Crystal & Method & Remark & Adsorption energy at the step's foot, from the free atom (negative if bound) [eV] \\
\hline
a single In adatom at an A step (with a square microfacet) of Au(111) & DFT-PBEsol & the same calculation in r2SCAN+rVV10 missed its lab check on metal adatoms & -3.613 \\
isolated Hf adatom at the A-type step (square microfacet) of Ir(111) & DFT-PBEsol & the same calculation in r2SCAN+rVV10 missed its lab check on metal adatoms & -9.886 \\